Computed values

Crystal & Symmetry & Case & Functional & Remark & Result \\
\hline
amorphous InGaZnO_x (In/Ga/Zn molar ratio 2/1/3) & - & Zn atom (bonded to 4 O; to 5 O without the defect; 2.26 Å from the defect) at an O vacancy holding two H (charge +2; as one H on metal and a hydroxyl; the missing O was bonded to 1 In and 2 Zn; nearest metals Zn at 1.9 Å, In at 2.2 Å, Zn at 2.4 Å, In at 3.1 Å and Zn at 3.6 Å) & LAK on r²SCAN geometries & such values missed their lab check; a learned potential made the glass & ⁶⁷Zn quadrupole coupling constant (C_Q) 46.3 MHz \\
sinoite (disilicon dinitride oxide) & - & substitutional Au impurity at the Si site & DD-RSH-CAM & - & ZPL position for hole capture by a center of charge -2 4.09 eV; Franck-Condon shift d$_{FC}$ for capture of a hole by a center of charge -2 0.74 eV; average phonon energy for hole capture in charge state -2 97 meV; lower-bound Huang-Rhys factor for capture of a hole by the defect with charge -2 7.6; classical barrier height E$_{b}$ for nonradiative h⁺ capture at q = -2 3.81 eV; peak emission energy E$_{em}$ for hole capture at charge -2 (if radiative) 3.35 eV \\
rhombohedral antimony telluride & R-3m, no. 166 & Mo at an interstitial site & HSE06 & this charge state isn't settled & d$_{min}$(Mo–Sb), q = +2 2.75 Å; d$_{min}$(Mo–Te), q = 0 2.45 Å \\
aqueous half-reaction [Cu(C2H8N2)(H2O)3]²⁺ + e⁻ ⇌ [Cu(C2H8N2)(H2O)]⁺ + 2 H2O & - & ligand, in any protonation state: ethylenediamine & LC-ωPBE-D3(BJ)/SMD//B3LYP-D4 with no outer waters and a literature proton hydration energy & the same calculation in ωB97M-V/SMD missed its lab check; the method's mean absolute error on like measurements is 0.44 V & standard reduction potential E° versus the standard hydrogen electrode 0.34 V \\
gas-phase reaction C6H5NH2 + cyclo[NHSiH2NHSiH2] → C6H5NHSiH2NHSiH2NH2 & - & second reactant: a molecular model of a silazane ring of two Si; surface modeled: silicon nitride & r²SCAN-D4//ωB97X-D3(BJ) & not checked against measurements; a structure keeps a stray imaginary mode & reaction enthalpy ΔH$_{r}$ (298 K) -102.9 kJ/mol \\
ferroelectric orthorhombic hafnium oxide & - & substitutional Ir impurity at the Hf site & r2SCAN & - & QTAIM charge of the Ir atom with the defect in the +3 charge state 2.33 e; QTAIM charge of the Ir atom with the defect in the +2 charge state 2.26 e; QTAIM charge of the Ir atom with the defect in the 0 charge state 1.78 e; QTAIM charge of the Ir atom with the defect in the -1 charge state 1.42 e; QTAIM charge of the Ir atom with the defect in the -3 charge state 0.57 e \\
second intermediate (IM2) in Si-N bond cleavage by H$_{2}$SO$_{4}$(aq) in silicon nitride modeled as the cluster SiF$_{3}$-N(SiH$_{3}$)$_{2}$ & - & 3 further explicit waters, etchant at 1 mol/L, its parts already together, associative path; at this point: adduct & B3LYP-D4/C-PCM & - & Si–N distance to the leaving group 1.850 Å; silicon–oxygen distance in the new bond 1.691 Å; angle between the newly formed bond and the leaving-group bond 117 degrees \\
ordered Hf$_{0.5}$Zr$_{0.5}$O$_{2}$ & Pc, no. 7 & Hf vacancy, polar orthorhombic phase, alternating Hf/Zr (001) layers, charge state -4 & r2SCAN & - & Zr Bader charge averaged over 2 atoms located 3.4 Å from the center of the defect 2.65 e; Hf Bader charge averaged over 2 atoms located 3.5 Å from the center of the defect 2.64 e; q$_{Bader}$(O) for one atom 3.6 Å from the defect center -1.33 e; q$_{Bader}$(Zr) for one atom 3.6 Å from the defect center 2.63 e \\
hydroxylated m-ZrO$_{2}$(-111) with 4.5 × 10¹⁴ bridging OH/cm² & - & MoCl5 adsorbed on a full inhibitor layer of butanethiol (bound by BuSH + OH* → C4H9S* + H2O; 3.0 per nm²), less one molecule per cell,, slab cell with a surface area of 1.33 nm² & rev-vdW-DF2//r²SCAN+rVV10 & not checked against measurements & non-dissociative adsorption energy (negative if bound) -2.05 eV \\
gas-phase dissociation SiH2(SiMe3) → SiH2 + SiMe3 & - & - & B2GP-PLYP-D3(BJ)//ωB97X-D3(BJ) & not checked against measurements & bond dissociation energy (BDE) at 0 K 2.60 eV \\
gaseous TiPh(OMe)3 & - & - & PBE0-D3(BJ) & - & r(Ti-C) between the central atom and the ligand 2.084 Å; r(Ti-O) between the central atom and the ligand 1.776 Å; q$_{IAO}$ of the central Ti 1.43 e; net Bader charge on the Ti center 2.22 e \\
AlN (wurtzite), Mg content 8.33% and Hf content 8.33% of cation sites & - & σ = 0, single SQS configuration, Al$_{40}$Mg$_{4}$Hf$_{4}$N$_{48}$ & LDA & the same calculation in r2SCAN+rVV10 missed its lab check & high-frequency relative permittivity ε$_{∞}$ perpendicular to c 4.81; ion-clamped dielectric constant parallel to c 5.10 \\
molybdenum (Mo) & Im-3m, no. 229 & unsupported 4.01-nm-thick nanosheet with (110) faces, made, 18 monolayers & r2SCAN & not checked against measurements & energy ΔE above the bulk crystalline phase (T = 0 K) 0.149 eV atom⁻¹; effective surface energy γ$_{eff}$ at 0 K (excess energy per nominal area) 3.04 J m⁻² \\
gas-phase reaction GaBr3(SMe2) → GaBr3 + Me2S & - & - & PBE0-D3(BJ) & this method missed its lab check & bond dissociation enthalpy at 298 K 110.7 kJ/mol; entropy of reaction at 298 K and 1 bar 158 J/(mol K) \\
a-Ga-Zn-O (cation ratio Ga:Zn = 1:1) & - & O atom (bonded to 2 Ga and 2 Zn; 2.71 Å from the defect) at interstitial H (charge -1; as H on metal; nearest metals Zn at 1.6 Å, Ga at 2.2 Å, Ga at 2.4 Å, Ga at 2.9 Å and Ga at 3.0 Å) & HSE06 on r²SCAN geometries & such values missed their lab check; a learned potential made the glass; usually not the lowest form at this charge & ¹⁷O NMR quadrupolar coupling parameter C_Q 2.76 MHz \\
clean (101) facet of anatase-phase TiO$_{2}$ & - & ordered monolayer of the phosphonic acid C10H6F17O3P (R-PO(OH)2 → RPO3H* + H*, R = 1H,1H,2H,2H-perfluorodecyl, H* on a surface anion), 3.45 molecules/nm², 2 per cell & r²SCAN+rVV10 on rev-vdW-DF2 geometries & not checked against measurements & grafting energy per molecule from the vapour onto the ungrafted surface (favourable when negative) -3.14 eV \\